Within DFT-PBEsol, the Mg-decorated Σ5(001) twist GB in fcc-Cu (1.56 solutes per nm² of boundary) (remark: the same calculation in r2SCAN missed its lab check) is found to have a segregation energy at the most stable site, relative to the most stable site in bulk Cu (negative = bound) of -0.50 eV.